Computed values

monoclinic ZrO2 [P21/c], La on Zr's site next to La on Zr's site, charge -1, spin 1/2, about C1 symmetry, nucleus: Zr with 7 O at 2.05 to 2.27 Å, 2.18 Å from the atom with the most spin
functional: DD-PBE0 on HSE06 geometries
remark: this charge is never the stable one; the isotropic part is numerically unsure by about 3 MHz; the isotropic part lacks core polarization
isotropic ⁹¹Zr HFCC: 9.88 MHz